DFT results

[r²SCAN] Sr8Ga2Ge (C2/m): elastic constant (C11) = 30.3 GPa, elastic constant (C12) = 14.1 GPa, elastic constant (C13) = 10.9 GPa, elastic constant (C22) = 43.0 GPa, elastic constant (C23) = 14.0 GPa, elastic constant (C33) = 38.3 GPa
[r2SCAN+U shifted to the HSE06 gap] YBiNi2O6 (R3): refractive index at 589 nm (across c) = 2.39, refractive index at 589 nm (along c) = 2.27